Computed values

Task: estimate the r²SCAN+rVV10 result for BiCu2InTe4 (space group P1).
Answer: energy of formation -0.24 eV per atom

Q: What does r²SCAN+rVV10 give for Bi (space group I-43d) (no spin)?
A: The energy of formation is 0.13 eV per atom.

Task: estimate the r²SCAN+rVV10 result for MgCoS2 (space group P63/mmc).
Answer: energy of formation -0.84 eV per atom

Q: What does r²SCAN+rVV10 give for Ge5Se4S (space group Cmc21, orthorhombic)?
A: The energy of formation is -0.25 eV per atom.